DFT results

When HfTi₂TaC₃N (011̄8) (R3m, rhombohedral) is calculated with r2SCAN meta-GGA (remark: on the second side of (01−18), N next to Hf, H to C), the energy of NH3's fragments side by side in r2SCAN is -0.95 eV.